Simulation summary

Q: What does r²SCAN+rVV10 give for the reaction N-H* + TiCl4 → N-TiCl3* + HCl (first ligand exchange) on GaN(10-10), with one NH2 on each top Ga and one H on each top N (0.99 nm² cell) (remark: not checked against measurements)?
A: The adsorption energy before reaction (negative if bound) is -1.91 eV, the reaction energy (from the separated reactants to the separated products) is -0.68 eV, the reaction energy (from the separated reactants to the adsorbed products, before desorption) is -1.23 eV and the desorption energy of the gaseous product is 0.54 eV.

Q: What does HSE06 on r²SCAN geometries give for a Zn atom (bonded to 4 O; to 5 O without the defect; 3.19 Å from the defect) at interstitial H (charge -1; as a hydroxyl; nearest metals Zn at 2.4 Å, Zn at 2.4 Å, Zn at 2.5 Å, Zn at 2.6 Å and Zn at 2.6 Å) in non-crystalline In-Zn oxide of metal composition In:Zn = 1:5 (remark: such values missed their lab check; a learned potential made the glass; it may ionize in a larger cell; metals trap two of the electrons, and in HSE06 such forms are almost never as stable as charge +1; includes a lasting rearrangement of the glass)?
A: The quadrupole coupling C_Q of ⁶⁷Zn is -18.1 MHz.